HfTaSe4 (C2/m), sheet, 1 layer by PBE → vacuum work function 4.80 eV
Cu3In2ScO6 (C2/m) by LDA → mixing enthalpy with respect to R-3m ScCuO2 and R-3m InCuO2 25.36 meV per atom